Simulation summary

According to r2SCAN+rVV10, the reaction Ru(tmm)(CO)3 → Ru(tmm)(CO)2* + CO* (Ru(tmm)(CO)3 = tricarbonyl(trimethylenemethane)ruthenium) at a full inhibitor layer of aniline (bound by aniline → C6H6N* + ½ H2; 5.4 per nm²), less one molecule per cell, on bare Cu(111) slab (cell footprint 1.48 nm²) (remark: not checked against measurements; a surface atom is drawn up, over an unknown barrier; from a constrained structure, not a true saddle) has an ETS − E(separated reactants) of 2.95 eV, an activation barrier from the adsorbed state of 3.42 eV and an ETS(inhibited) − ETS(uninhibited), each at its best site of 3.71 eV. According to B3LYP-D4/C-PCM, the second transition state in the aqueous oxidation of the Si-H bond of Si(OSiH3)3-H (a cluster model of silicon's native oxide) by H2O2 with F⁻ (3 further explicit waters, etchant at 1 mol/L, its parts already together, multistep oxidation; at this point: H-O forms, Si-H breaks, O-O breaks and 2 H transfers) has a Si–H_LG distance (LG: leaving group) of 1.601 Å and an imaginary frequency (absolute value) of 671 1/cm. According to r2SCAN + Boltzmann transport with a constant relaxation time, ScNiSn in Pnma (r2SCAN structure, axes b < a < c) (remark: this method missed its lab check on Hall coefficients for a constant mean free path; so anisotropic that a polycrystal's value can lie far from the mean) has an ordinary RH (B ∥ a, B → 0, 295 K) of 7.44 ×10⁻¹⁰ m³/C, an ordinary Hall coefficient for B ∥ b and ωcτ ≪ 1 at 295 K (RH < 0 for electrons) of 0.915 ×10⁻¹⁰ m³/C, a weak-field ordinary Hall constant at 295 K for a c-axis field (positive if hole-like) of 2.50 ×10⁻¹⁰ m³/C and a direction-averaged ordinary low-field Hall coefficient RH at 295 K (negative for electrons) of 3.62 ×10⁻¹⁰ m³/C. According to transition-state theory on r2SCAN+rVV10, the reaction O-H* + RuCpEt(CO)2 → O-Ru(C5H5)(CO)2* + C2H6 (RuCpEt(CO)2 = dicarbonyl(cyclopentadienyl)(ethyl)ruthenium) at a full inhibitor layer of (dimethylamino)trimethylsilane (bound by SiMe3(NMe2) + H* → SiC3H9* + C2H7N; 0.7 per nm²) on methylated amorphous SiO2 with 2.8 Si-CH3/nm² and 1.4 OH/nm² (model of SiOCH) (in-plane cell area 1.45 nm², pressure of the gas 10 Pa) (remark: not checked against measurements; a higher saddle may lie on the way; an unconfirmed saddle; one patch of a glass that a learned potential made; the slab may have a lower form; with estimated vibrations) has a log10 of the pre-exponential factor for the reaction from the adsorbed state in s⁻¹ at 250 °C of 12.7 and a log10(k/s⁻¹) from the adsorbed state at 250 °C of -13.7. At the transition-state theory on optB88-vdW//r2SCAN+rVV10 level, the reaction [C2H3O2]* + AlMe3 → Me* + [C2H3O2]AlMe2* (AlMe3 = trimethylaluminium) at a full inhibitor layer of acetic acid (bound by AcOH → C2H3O2* + ½ H2; 7.6 per nm²) on bare Ru(0001) slab (in-plane cell area 1.57 nm², pressure of the gas 10 Pa) (remark: not checked against measurements; a chelated product may be lower; the product can fall back, so it assumes a further step that takes 1 s; with estimated vibrations) shows a log10 of the net rate per site in s⁻¹ at 150 °C, ignoring competing reactions of -12.6, a log10 of the net rate per site in s⁻¹ at 250 °C, ignoring competing reactions of -10.4 and a log10 of the net rate per site in s⁻¹ at 350 °C, ignoring competing reactions of -8.9. According to LAK on r2SCAN geometries, an In atom (bonded to 5 O at 2.03 to 2.27 Å) (the lower in coupling of 2 such) in amorphous In-Ga-Zn-O (In:Ga:Zn = 1:4:1) (sample 2, generated by quenching, no defect introduced) (remark: such values missed their lab check, which had only other elements; a learned potential made the glass) has a quadrupole coupling constant C_Q of ¹¹⁵In of -294 MHz. At the r2SCAN+rVV10 level, a C atom (in C8H12Pt; bonded to 3 C) of reacted Pt(MeCp)Me3 (split into C8H12Pt (on Al and Ru), CH3 (on Al and Ru) and H (on Ru)) on bare RuAl(110) (coverage 1.00 per nm²) (remark: other products may be lower) shows a minimum C–C bond length of 1.37 Å, a maximum C–C bond length of 1.48 Å and a height relative to the topmost heavy atom of the surface before adsorption of 2.8 Å. At the optB88-vdW//rev-vdW-DF2 level, HCOO adsorbed on Mo(110) with an O precoverage of 6.2 nm⁻² (1.12 nm² of surface per periodic cell) (remark: the same calculation in rev-vdW-DF2 missed its lab check on clean surfaces) shows an E_form (ref. H2O(g), CH4(g), H2(g)) of 0.04 eV and a ΔE_ads relative to the clean surface (positive = weaker adsorption) of 0.30 eV. According to DFT-HSE06, the (V_Hf–V_O) defect complex in ordered Hf0.5Zr0.5O2 in Pc (atomically ordered alloy, global-minimum geometry for each charge state q) (remark: not checked against measurements) has a ΔEf (q = -2, EF = E_VBM) at a hydrostatic volume change ΔV/V0 = -1.5% of 114 meV, a ΔEf (q = -2, EF = E_VBM) at a hydrostatic volume change ΔV/V0 = +1.5% of -123 meV, a formation enthalpy change of the defect in charge state -2 with -2% equibiaxial strain in the (001) plane, Fermi energy at the valence-band edge of -114 meV, a formation enthalpy change of the defect in charge state -2 with +2% equibiaxial strain in the (001) plane, Fermi energy at the valence-band edge of -90 meV, a strain-induced shift in formation energy for charge state q = -2 with EF at the valence band maximum, uniaxial stress along [100], ε = -1% of -36 meV and a strain-induced shift in formation energy for charge state q = -2 with EF at the valence band maximum, uniaxial stress along [100], ε = +1% of 16 meV. According to DD-r2SCAN, the Co_Hf defect in monoclinic hafnia in P2_1/c (M_tot = 3 μ_B at q = +2, M_tot = 2 μ_B at q = +1, metastable state at q = +1) (remark: the same atoms are lower as another defect; the spin is unsure; such values missed their lab check) has a vertical emission energy for radiative capture of an electron by the defect in charge state +2 of 4.64 eV. According to HSE06 on r2SCAN geometries, an O atom (bonded to 1 In and 2 Ga; 2.92 Å from the defect) at interstitial H (charge +1; as a hydroxyl; nearest metals Zn at 2.5 Å, In at 2.6 Å, Ga at 2.6 Å, In at 3.3 Å and Ga at 3.4 Å) in amorphous In-Ga-Zn-O (In:Ga:Zn = 4:2:3) (remark: such values missed their lab check; a learned potential made the glass; includes a lasting rearrangement of the glass) has a ¹⁷O quadrupole coupling constant (C_Q) of 5.23 MHz. According to r2SCAN+rVV10, wurtzite AlN co-doped with Mg (16.7% of cation sites) and Ti (16.7% of cation sites) ((0001) layer biaxially strained by -3%, one Al32Mg8Ti8N48 quasirandom cell, no configurational averaging) (remark: this method missed its lab check) has a high-frequency relative permittivity ε∞ perpendicular to c of 4.93 and an out-of-plane optical dielectric constant (parallel to c) of 5.21. At the DFT-PBEsol level, europium-doped Hf0.5Zr0.5O2 in the polar Pca2_1 phase, Eu on 6.25% of cation sites with compensating V_O on 1.56% of O sites (zero stress, single Hf15Zr15Eu2O63 SQS, single domain, axis 1 ∥ long axis, axis 3 ∥ P (fluorite reference)) (remark: not checked against measurements) shows a piezoelectric coefficient e33 of -1.43 C/m2, a piezoelectric coefficient e31 of -1.32 C/m2, a piezoelectric coefficient e32 of -1.56 C/m2, a piezoelectric coefficient e15 of -0.21 C/m2 and a piezoelectric coefficient e24 of 0.69 C/m2. According to r2SCAN-D4//ωB97X-D3(BJ), the gas-phase dissociation TiCl3(OH) → TiCl2(OH) + Cl (remark: not checked against measurements) has a bond dissociation energy at 0 K of 4.23 eV. According to DFT-r2SCAN, Ni at the coincidence interface of Cu(111) with bcc Ta(110) (substituting on the most compressed Cu site, one solute atom per 0.78 nm², matched at 14:10 surface cells, rotated by 10.2°, Ta strained by 3.1% and -2.7%) (remark: not checked against measurements; an idealized interface, with no sites tried inside the Ta) has a segregation energy ΔE_seg from a bulk Cu substitutional site (negative if bound) of 0.01 eV. At the LAK on r2SCAN geometries level, an O atom (bonded to 1 In, 2 Ga and 1 Zn; 3.13 Å from the defect) at interstitial H (charge -1; as a hydroxyl; nearest metals Zn at 2.3 Å, Zn at 2.6 Å, In at 2.9 Å, In at 3.0 Å and In at 3.3 Å) in low-density amorphous structure of InGaZnO4 at 5.24 grams per cubic centimetre (remark: such values missed their lab check; a learned potential made the glass; metals trap two of the electrons, and in HSE06 such forms are almost never as stable as charge +1) shows a ¹⁷O quadrupole coupling constant (C_Q) of 1.14 MHz.